- bare Pt(111) slab, reaction C2H3O2* + H2O → AcOH + OH* at a full inhibitor layer of acetic acid (bound by AcOH → C2H3O2* + ½ H2; 7.2 per nm²), at a gas pressure of 10 Pa, in a 1.67 nm² simulation cell: transition-state theory on optB88-vdW//r2SCAN+rVV10 (remark: r2SCAN+rVV10 missed its lab check on layers' densities and losses) Arrhenius activation energy for product desorption into the gas phase at 250 °C 1.12 eV, log10 of the first-order rate constant for desorption of the gaseous product in s⁻¹ at 250 °C 6.1
- amorphous SiO2 surface with an OH density of 4.1 nm⁻², reaction O-H* + Cu(hfac)2 → O-Cu(hfac)* + Hhfac (Cu(hfac)2 = bis(hexafluoroacetylacetonato)copper) at a full inhibitor layer of (dimethylamino)trimethylsilane (bound by SiMe3(NMe2) + H* → SiC3H9* + C2H7N; 2.8 per nm²), slab cell with a surface area of 1.45 nm²: HSE06-D3(BJ)//r2SCAN+rVV10 (remark: not checked against measurements; crowded by its periodic images; one patch of a glass that a learned potential made; the slab has a lower form) activation barrier from the adsorbed state 2.41 eV
- aminated (001) surface of monoclinic HfO2 with bridging NH2 and OH densities of 3.8 and 3.8 nm⁻², respectively, reaction O-H* + SiMe3(NMe2) → O-SiMe3* + HNMe2 (SiMe3(NMe2) = (dimethylamino)trimethylsilane), at a gas pressure of 10 Pa, in a 1.06 nm² simulation cell: transition-state theory on r2SCAN+rVV10 (remark: this method missed its lab check on sticking probabilities; an approximate top, which may be no true saddle; the slab has a lower form; with estimated vibrations) log10 of the forward prefactor in s⁻¹ at 250 °C, with the adsorbed state as the initial state 10.1, log10 of the rate constant from the adsorbed state in s⁻¹ at 250 °C -8.8
- hydroxylated monoclinic ZrO2(-111), with 4.5 bridging OH per nm², carrying the product of Ru(C6H6)(chd) → Ru(C6H6)* + chd, reaction Ru(C6H6)* + H2 → Ru(H2)* + C6H6 (with the co-reactant's H-H bond parted), slab cell with a surface area of 1.33 nm²: rev-vdW-DF2//r2SCAN+rVV10 (remark: not checked against measurements) energy of the separated products relative to the separated reactants 1.48 eV
- bare Ru(0001) slab, reaction HfCp2Me2 → Hf(C5H5)Me2* + C5H5* (HfCp2Me2 = bis(cyclopentadienyl)dimethylhafnium) at a full inhibitor layer of acetic acid (bound by AcOH → C2H3O2* + ½ H2; 7.6 per nm²), at a gas pressure of 10 Pa, in a 1.57 nm² simulation cell: transition-state theory on r2SCAN+rVV10 (remark: not checked against measurements; a structure isn't fully relaxed; a surface atom is drawn up, over an unknown barrier; from a constrained structure, not a true saddle; the inhibitors move aside, over an unknown barrier; the top may be a constrained point on the way into the layer; with estimated vibrations) log10 of the forward prefactor in s⁻¹ at 250 °C, with the adsorbed state as the initial state 10.6, log10 of the rate constant from the adsorbed state in s⁻¹ at 250 °C -55.0
- clean TiN(100), reaction [C6H5O3P]H* + MoCl5 → [C6H5O3P]MoCl4* + HCl at a full inhibitor layer of phenylphosphonic acid (bound by PhPO3H2 → PC6H6O3* + ½ H2; 4.5 per nm²), slab cell with a surface area of 1.78 nm²: rev-vdW-DF2//r2SCAN+rVV10 (remark: not checked against measurements; from a constrained structure, not a true saddle; the adsorbed precursor is ionized, so this holds only at about one per cell) activation barrier from the adsorbed state 3.61 eV
- clean TiC(100), reaction Hf(NMe2)4 → C8H23HfN4* + H* (by C-H scission; Hf(NMe2)4 = tetrakis(dimethylamido)hafnium) at a full inhibitor layer of butanethiol (bound by BuSH → C4H9S* + H*; 2.5 per nm²), at a gas pressure of 10 Pa, in a 1.21 nm² simulation cell: transition-state theory on r2SCAN+rVV10 (remark: not checked against measurements; an unconfirmed saddle; the product can fall back, so it assumes a further step that takes 1 s; with estimated vibrations) log10 of net reaction events per site per second at 150 °C, disregarding competing reactions -19.5, log10 of net reaction events per site per second at 250 °C, disregarding competing reactions -19.3, log10 of net reaction events per site per second at 350 °C, disregarding competing reactions -19.2
- bare Cu(111) versus hydroxylated rutile SnO2(110), with 4.7 terminal OH and 4.7 bridging OH per nm², initial uptake of HfCl4 with no inhibitor, at 10 Pa precursor: transition-state theory on rev-vdW-DF2//r2SCAN+rVV10 (no better than guessing on published processes) (remark: this method missed its lab check on sticking probabilities; first steps on ideal surfaces, not a film's selectivity; the limits are for a further step that takes 1 s or no time; this approach missed its lab check on selectivity; uptake on SnO2 may be too high) lower limit of the common logarithm of the Cu(111)-to-SnO2 uptake-rate ratio at 150 °C -8.8, lower limit of the common logarithm of the Cu(111)-to-SnO2 uptake-rate ratio at 250 °C -10.2, lower limit of the common logarithm of the Cu(111)-to-SnO2 uptake-rate ratio at 350 °C -11.0, upper end of the range of log10(rate on Cu(111) / rate on SnO2) for uptake at 150 °C 0.0, upper end of the range of log10(rate on Cu(111) / rate on SnO2) for uptake at 250 °C 0.0, upper end of the range of log10(rate on Cu(111) / rate on SnO2) for uptake at 350 °C 0.0